LDA run on C6H11F6N2P in P21/c, at 2 GPa (remark: doubtful) finished: hole effective mass m_h* harmonically averaged over directions = 6.192 m_0
HSE06 run on Na₂AuGaF₆ in C2/m (remark: doubtful) finished: hole effective mass m_h* harmonically averaged over directions = 5.549 m_0
r2SCAN run on MgSnBr₆ in P312 finished: hole effective mass m_h* harmonically averaged over directions = 0.710 m_0, Hill-averaged shear modulus G_H = 16.53 GPa, VRH Young's modulus = 42.17 GPa, C11 = 52.23 GPa, C12 = 20.54 GPa
r2SCAN run on AgAuZnSiS4 in I-4 (remark: doubtful) finished: hole effective mass m_h* harmonically averaged over directions = 1.018 m_0
mTASK run on α-Na₂UO₄ finished: hole effective mass m_h* harmonically averaged over directions = 3.110 m_0
PBEsol run on P₃Cl₁₄Br in I4/m, -3% uniaxial deformation along [110] (remark: doubtful) finished: hole effective mass m_h* harmonically averaged over directions = 3.478 m_0
PBEsol run on WSnO4 in Pnna finished: hole effective mass m_h* harmonically averaged over directions = 1.395 m_0
BEEF-vdW run on LN-type ZnSnO₃, (11-20) plane strained biaxially by +0.75% (remark: doubtful) finished: hole effective mass m_h* harmonically averaged over directions = 2.759 m_0
MS0 run on CdGaAlSe₃Te in P1 finished: hole effective mass m_h* harmonically averaged over directions = 0.425 m_0
r²SCAN+D4 run on C₃₈H₂₂ in P2₁/c finished: hole effective mass m_h* harmonically averaged over directions = 3.140 m_0
HISS run on K₂Li₂HfS₄ in C2/m, in the unit cell of K₂Li₂HfSe₄ (remark: doubtful) finished: hole effective mass m_h* harmonically averaged over directions = 0.803 m_0
LDA run on Bi₂Si₂O₇ in C2/m, (001) plane strained biaxially by -0.5% finished: hole effective mass m_h* harmonically averaged over directions = 0.864 m_0
rVV10 run on C₄H₁₁NO₂ in P2₁/c, under an applied pressure of 3 GPa (remark: doubtful: two programs disagree under rVV10) finished: hole effective mass m_h* harmonically averaged over directions = 1.395 m_0
r2SCAN run on Mg₂ZnS₂Se in I4mm finished: hole effective mass m_h* harmonically averaged over directions = 0.581 m_0, median energy of optical excitations = 6.337 eV
WC run on MgLa₂GeO₆ in R-3, -3% biaxial strain parallel to (0001), zero out-of-plane strain (remark: doubtful) finished: hole effective mass m_h* harmonically averaged over directions = 1.681 m_0
PBEsol run on Mg2GaAl3O8 in R3m, -2.4% biaxial strain in the (10-10) plane (remark: doubtful) finished: hole effective mass m_h* harmonically averaged over directions = 3.005 m_0